Calculations on InCu2Y2 [C2/m] with r2SCAN yield a calculated band-gap energy of 0.00 eV.

With HISS, we obtain for the SrHOBr(11-20) surface [P63mc] (d_slab = 8.3 Å) a calculated band-gap energy of 6.01 eV.

With r2SCAN+SOC, we obtain for Mo2WTa3 [P4/mmm] a calculated band-gap energy of 0.00 eV.

With LDA, we obtain for Zn2HgMgTe4 [I-4] a calculated band-gap energy of 0.93 eV.

With r2SCAN, we obtain for the (010) surface of HfCo6Zn5 [Cmmm] (6.1 Å film) a calculated band-gap energy of 0.00 eV.

Calculations on the CuCoHf2Ge2(11-20) surface [P3m1] (d_slab = 8.1 Å) with AM05 yield a calculated band-gap energy of 0.00 eV.

With HSE06, we obtain for MnZrSrBaO6 [F-43m] (remark: not the ground state) a calculated band-gap energy of 3.23 eV.

With HSE06, we obtain for the TiSc4As5(110) surface [I4/m] (d_slab = 11.9 Å) a calculated band-gap energy of 0.00 eV.

With PBEsol, we obtain for a (10-11) film of PtAg2 (about 11 Å thick ({511} on the underlying cubic axes)) a calculated band-gap energy of 0.00 eV.

With HISS, we obtain for the In2Nb5(100) surface [C2/m] (d_slab = 9.9 Å) a calculated band-gap energy of 0.00 eV.

With PBEsol, we obtain for the (001) surface of Ba2TaO4 [I4/mmm] (19.9 Å film) a calculated band-gap energy of 0.00 eV.

With HSE06, we obtain for the Ag4Sr(100) surface [I4/mmm] (d_slab = 8.6 Å) a calculated band-gap energy of 0.00 eV.

Calculations on ScLa2 [Immm] with HSE06 yield a calculated band-gap energy of 0.00 eV.

Calculations on a 2D form of HgNO3I [Pnma] (1L nanosheet) with HSEsol yield a calculated band-gap energy of 4.03 eV.

Calculations on the Sn2Ag4Se5(10-11) surface [R-3m] (d_slab = 7.2 Å) with HSE06 yield a calculated band-gap energy of 0.00 eV.

Calculations on InSbO4 [Cmmm] with rMGGAC yield a calculated band-gap energy of 1.74 eV.

With optB86b-vdW, we obtain for a sheet of Mo3S2SeTe3 [Cm] (2 layers) a calculated band-gap energy of 0.75 eV.

With HSE06, we obtain for the CuLa2Si2(010) surface [C2/m] (d_slab = 4.2 Å) a calculated band-gap energy of 0.00 eV.

With LAK, we obtain for the TiZrMgO5(100) surface [C2/m] (d_slab = 10.0 Å) a calculated band-gap energy of 3.24 eV.

Calculations on InZnCo4Mn2 [P4/mmm] with HSE06 yield a calculated band-gap energy of 0.00 eV.

With HSEsol, we obtain for the ErSeO3Cl(010) surface [Pnma] (d_slab = 3.5 Å) (remark: doubtful) a calculated band-gap energy of 4.88 eV.

Calculations on a (110)-oriented slab of Sn2Au3Sb (approximately 13 Å thick, indexed in the ordered unit cell, with Si on the outermost Sn sites) with HISS yield a calculated band-gap energy of 0.00 eV.

Calculations on Ni2Pd2Fe6CoMn [Pm] with HSE06 yield a calculated band-gap energy of 0.00 eV.

Calculations on the Ga2MoTi3(110) surface [P4/mmm] (d_slab = 11.3 Å) with HSEsol yield a calculated band-gap energy of 0.00 eV.

With rMS-RPBEl, we obtain for NiYGeSi [Cmcm] a calculated band-gap energy of 0.00 eV.

Calculations on the NiZrHf2(110) surface [P4/mmm] (d_slab = 8.9 Å) with HSE06 yield a calculated band-gap energy of 0.00 eV.

Calculations on the PtIrGe2(001) surface [P21/m] (d_slab = 12.4 Å) with PBEsol yield a calculated band-gap energy of 0.00 eV.

With HSE06, we obtain for the (11-20) surface of Rb2LiRhH6 [P-3m1] (11.8 Å film) a calculated band-gap energy of 3.75 eV.

Calculations on the VCs3O2S2(100) surface [Imm2] (d_slab = 6.5 Å) with HSE06 yield a calculated band-gap energy of 3.56 eV.

With HISS, we obtain for CdBaOS [P63mc] a calculated band-gap energy of 3.54 eV.

In experiments on MgSe (F-43m), the band gap is 4.05 eV (zinc blende, 300 K). With HSE06, we obtain for zinc-blende MgSe [F-43m] a calculated band-gap energy of 3.60 eV.

Calculations on the (11-20) surface of K2CuCoH6 [P-3m1] (11.1 Å film) with HLE17 yield a calculated band-gap energy of 1.88 eV.